* α-cristobalite SiO2(101) at a single-silanol coverage of 4.9 groups/nm², etch step (*O)HfF3 + H2O(g) → *OH + HfF3(OH)(g) (H2O breaking the last Hf-O back bond; once the site has reacted with 2 HF; Hf in place of the reacting Si atom; the site also has a dative bond to *OH), 1.63 nm² cell: r2SCAN+rVV10 (remark: the reference surface relaxed to a lower form; the saddle covers only part of the step) Hf-O distance at the transition state (a bond that the reaction forms) 2.10 Å, O-H distance at the transition state (a bond that the reaction forms) 0.98 Å, scissile O–H bond length in the transition structure 1.95 angstrom, Hf-O distance at the transition state (a bond that the reaction breaks, shortest of 3) 2.30 Å, Hf-O distance at the transition state (a bond that the reaction breaks, longest of 3) 4.06 Å